Calculated properties

| formula | case | functional | remark | energy of the unreacted molecule adjacent to the bond vs. the isolated molecule and guest-free glass [eV] |
|---|---|---|---|---|
| Si32P4O74 model of phosphosilicate glass with one phosphorus atom per eight silicon atoms | reaction P=O + HF → P(F)-OH of one molecule with one P=O bond, at a representative 1.45 Å P=O bond, attack at the P of the PO₄ unit with bonds of 1.45, 1.55, 1.55 and 1.59 Å, double-bond O linked to 1 P | r²SCAN on r²SCAN+rVV10 geometries | not checked against measurements; the glass is a bond-switching model | -0.60 |
| amorphous Si36N22C28H54 (SiCN:H, [H] = 39 at.%) | reaction Si-CH3 + H2 → Si-H + CH4 of one molecule with one Si-CH3 bond, attack on Si bonded to 2 N and 2 C, cleaving one 1.87 Å bond to C that carries 3 H and 1 Si, at 109°, 110° and 114° to that bond, site chosen for low TS energy | rev-vdW-DF2 on r²SCAN+rVV10 geometries | not checked against measurements; the glass is a bond-switching model | -0.11 |